Calculated properties

PBEsol+D3(BJ) predicts that ordered ZnS0.6Se0.4 (R3m) (at 2 GPa) has an average volume per atom of 19 A^3/atom.

LDA gives BaSrZr2O6 (Amm2) an average volume per atom of 14 A^3/atom.